Computed values

Within DFT (r2SCAN), Fe7Pt [P4/mmm] is found to have a power reflection coefficient at 589 nm of 56.12 %, an index of refraction at 589 nm of 2.764, an extinction coefficient κ (λ = 589 nm) of 3.321, an index of refraction at 193 nm of 1.252 and an extinction coefficient κ (λ = 193 nm) of 1.700. Rb2TeO2F4 [I4/m, #87] (-0.75% uniaxial strain along [100]) was studied in hybrid DFT (HSE06), where its power reflection coefficient at 589 nm equals 3.514 %, its index of refraction at 589 nm equals 1.461, its extinction coefficient κ (λ = 589 nm) equals 0.000, its index of refraction at 193 nm equals 1.648 and its extinction coefficient κ (λ = 193 nm) equals 0.091. Within DFT (PBEsol), Ta4Mo3 [I4/mmm] (+2% uniaxial strain along [100], other dimensions held) is found to have a power reflection coefficient at 589 nm of 56.45 %, an index of refraction at 589 nm of 3.501, an extinction coefficient κ (λ = 589 nm) of 3.450, an index of refraction at 193 nm of 1.002 and an extinction coefficient κ (λ = 193 nm) of 3.028. Within DFT (PBEsol), Ba4PbSeI2 [P2/m, #10] (-4.5% biaxial strain in the (001) plane, other dimensions held) is found to have a power reflection coefficient at 589 nm of 22.77 %, an index of refraction at 589 nm of 2.249, an extinction coefficient κ (λ = 589 nm) of 1.045, an index of refraction at 193 nm of 1.676 and an extinction coefficient κ (λ = 193 nm) of 1.569. Within OFR2, Cd2WNbN4 [P-6m2, #187] is found to have a power reflection coefficient at 589 nm of 34.12 %, an index of refraction at 589 nm of 3.370, an extinction coefficient κ (λ = 589 nm) of 1.168, an index of refraction at 193 nm of 2.345 and an extinction coefficient κ (λ = 193 nm) of 2.466. La4NiPt3Sn2 [Cm] (+2% biaxial strain in the (010) plane) was studied in DFT (r2SCAN), where its power reflection coefficient at 589 nm equals 50.31 %, its index of refraction at 589 nm equals 3.002, its extinction coefficient κ (λ = 589 nm) equals 2.855, its index of refraction at 193 nm equals 1.185 and its extinction coefficient κ (λ = 193 nm) equals 2.102. Within TASK, NiPt [Amm2] is found to have a power reflection coefficient at 589 nm of 69.18 %, an index of refraction at 589 nm of 2.495, an extinction coefficient κ (λ = 589 nm) of 4.491, an index of refraction at 193 nm of 1.238 and an extinction coefficient κ (λ = 193 nm) of 1.661. Measurements on SnTe (Fm-3m) find a refractive index of 6.5 (at 1000 nm, 298 K). SnTe [P63/mmc] (started as NiAs type) was studied in OFR2, where its power reflection coefficient at 589 nm equals 64.17 %, its index of refraction at 589 nm equals 4.922, its extinction coefficient κ (λ = 589 nm) equals 4.459, its index of refraction at 193 nm equals 0.525 and its extinction coefficient κ (λ = 193 nm) equals 1.924.